Simulation summary

PbAg2Cl4 [C2/m, No. 12] by r²SCAN -> V/N 27.6 Å³/atom
Co2TiGe [Fm-3m, No. 225], (110)-plane biaxial strain: +2% by HSE06 (remark: doubtful) -> theoretical VBM–CBM gap 0.00 eV
ZnPt2Rh [I-4m2, No. 119] by PET-OMat-S (machine-learned potential) -> Hill shear modulus 68.10 GPa, Young's modulus (Voigt–Reuss–Hill average) 184.0 GPa, C11 267.9 GPa, C12 173.4 GPa, C13 177.3 GPa, C33 264.2 GPa
Zn2Ni6N [Fm-3m, No. 225] by GGA-PBEsol -> theoretical VBM–CBM gap 0.00 eV